Simulation summary

With r²SCAN+SOC, we obtain for a neutral Te vacancy in Cu3SiTe4 in I-42m (32-atom cell) a density of states within about 0.4 eV of the Fermi energy of 0.386 states/eV per atom.
With GGA-PBEsol, we obtain for Be_{Pt} in A15 Nb3Pt (site fraction 1/8) a density of states within about 0.4 eV of the Fermi energy of 0.983 states/eV per atom.
With WC, we obtain for In3PSb2 in P-3m1 a density of states within about 0.4 eV of the Fermi energy of 0.497 states/eV per atom.
Calculations on WMoNi2 in No. 123 with HSE yield a density of states within about 0.4 eV of the Fermi energy of 0.659 states/eV per atom.
With GGA-PBEsol, we obtain for Ni_{Si}⁰ in ScNi2Si in No. 194 (simulation box of 32 atoms) a density of states within about 0.4 eV of the Fermi energy of 0.595 states/eV per atom.
With HSE, we obtain for a neutral Ti-on-W antisite in TiWB2 in Pmc21 (32-atom cell) a density of states within about 0.4 eV of the Fermi energy of 0.178 states/eV per atom.
Calculations on B_{i}⁰ in Sc2TiNi9 in No. 123 (simulation box of 48 atoms) with r²SCAN+rVV10 yield a density of states within about 0.4 eV of the Fermi energy of 0.711 states/eV per atom.
With BLYP, we obtain for Zr_{Y} in YCu4 in No. 69 (site fraction 1/6) a density of states within about 0.4 eV of the Fermi energy of 0.461 states/eV per atom.
With r²SCAN, we obtain for Nb substituting for V (site 3 of 3) in V10Si6C in P-31m (1 in 20) a density of states within about 0.4 eV of the Fermi energy of 0.646 states/eV per atom.
With r²SCAN, we obtain for ScPt2Sn in P63/mmc a density of states within about 0.4 eV of the Fermi energy of 0.393 states/eV per atom.
With MS1, we obtain for FeNi2GeO6 in No. 146 a density of states within about 0.4 eV of the Fermi energy of 0.235 states/eV per atom, a spin polarisation in the vicinity of the Fermi level of 96.71 % and a maximum atom-resolved spin moment of 4.119 μ_B.
With HSE12s, we obtain for V_{Ti}⁰ (3-fold site) in Ti7As2S2 in No. 44 (simulation box of 33 atoms) a density of states within about 0.4 eV of the Fermi energy of 0.533 states/eV per atom.
With r²SCAN, we obtain for V_{C}⁰ (next to 4 Hf and 2 Zr) in Hf3ZrC4 in No. 221 (simulation box of 32 atoms) a density of states within about 0.4 eV of the Fermi energy of 0.173 states/eV per atom.
With vdW-DF3-opt2, we obtain for BaPt4Ge12 in No. 204 a density of states within about 0.4 eV of the Fermi energy of 0.484 states/eV per atom.
With mBEEF, we obtain for W_{Mo} (4-fold site) in MoRuCoSi3 in No. 160 (site fraction 1/6) a density of states within about 0.4 eV of the Fermi energy of 0.337 states/eV per atom.
Calculations on V_{Y}⁰ (next to 1 Ge, 2 P and 3 Te) in Y8GeP3Te4 in No. 166 (simulation box of 32 atoms) with HSE yield a density of states within about 0.4 eV of the Fermi energy of 0.224 states/eV per atom.
With r²SCAN+SOC, we obtain for purple gold (AuAl2) a density of states within about 0.4 eV of the Fermi energy of 0.271 states/eV per atom.
Calculations on Ge_{Si} (next to 3 Hf and 6 Pt) in ScHfPt4Si2 in No. 38 (doped with 12.5% germanium) with HSE yield a density of states within about 0.4 eV of the Fermi energy of 0.236 states/eV per atom.
With GGA-PBEsol, we obtain for Cu substituting for Ni (5-fold site) in Y2CoNi3As4 in C222 (1 in 9) (remark: doubtful: it relaxed to a cell whose proportions differ from the given one's by over 8%) a density of states within about 0.4 eV of the Fermi energy of 0.523 states/eV per atom, a spin polarisation in the vicinity of the Fermi level of -13.82 %, a cell spin magnetic moment of 1.978 μ_B and a maximum atom-resolved spin moment of 0.570 μ_B.
With HISS, we obtain for a neutral N vacancy in Sc4SnN2S in P-6m2 (32-atom cell) a density of states within about 0.4 eV of the Fermi energy of 0.340 states/eV per atom.
With r²SCAN, we obtain for NbNi2Cu in No. 59 a density of states within about 0.4 eV of the Fermi energy of 0.599 states/eV per atom.
With r²SCAN+SOC, we obtain for V_{Ge}⁰ (next to 5 Ge and 5 Mo) in TaMo3Ge7Si in No. 6 (simulation box of 24 atoms) a density of states within about 0.4 eV of the Fermi energy of 0.441 states/eV per atom.
With HSEsol, we obtain for CdSn3Se4 in No. 123 a density of states within about 0.4 eV of the Fermi energy of 0.065 states/eV per atom.
Calculations on substitutional vanadium on the Zr site in Zr2PtGa2 in No. 127 (site fraction 1/12) with HSE yield a density of states within about 0.4 eV of the Fermi energy of 0.291 states/eV per atom, a spin polarisation in the vicinity of the Fermi level of -3.30 % and a maximum atom-resolved spin moment of 2.262 μ_B.